First-principles data

Compound, Case, Theory, Remark, Result
near-interface N_O in an a-SiO2/a-InGaZnO4 stack, "d_int = 3.0 Å (in a-InGaZnO4, from interface #1)", hybrid DFT (HSE06), one site in one model; the glass itself may hold the carrier; includes a wider rearrangement of the stack; an unsure charge correction; its depth differs with its charge; this method missed its lab check, (+7/+5) charge transition level above the a-InGaZnO4 VBM 0.46 eV
V_O–N complex near the a-Al2O3/a-InGaZnO4 interface, "d_int = 2.0 Å (in a-Al2O3, from interface #1)", TASK, one site in one model; the defect moves or rebonds away from this site; includes a wider rearrangement of the stack; an unsure charge correction; the same calculation in HSE06 missed its lab check, (+5/+4) charge transition level above the a-InGaZnO4 VBM 0.70 eV; (+4/-1) charge transition level above the a-InGaZnO4 VBM 0.86 eV
near-interface Zn_Hf in an a-HfO2/a-InGaZnO4 stack, "1.3 Å from interface 2 in a-HfO2, coordinated by 6 O", TASK, one site in one model; a metastable level in HSE06; includes a wider rearrangement of the stack; involves a charge at which the stack's own anions bond to each other; the same calculation in HSE06 missed its lab check, (0/-1) charge transition level above the a-InGaZnO4 VBM 1.37 eV